Computed values

Formula	Symmetry	Theory	Lowest phonon frequency at cell-doubling q-points (PBEsol, negative if imaginary) [cm^-1]	Highest zone-centre vibrational frequency in PBEsol neglecting LO–TO splitting [cm^-1]	Highest phonon frequency calculated with PBEsol [cm^-1]	Most negative phonon frequency (PBEsol, 0 if no imaginary modes) [cm^-1]	PBEsol frequency of the lowest zone-center optical mode (imaginary given as negative) [cm^-1]	Octahedral tilt mode frequency (PBEsol, negative if imaginary) [cm^-1]
Cs2AgYBr6	#225	PBEsol, harmonic	-13	195	226	-16	-16	-16